LuSc7Te (space group P-6, #174) / WC (remark: doubtful: it includes the strain energy of another functional's geometry) / formation energy referenced to the P-62m phases of Lu8Te and Sc8Te: 7.865 meV/atom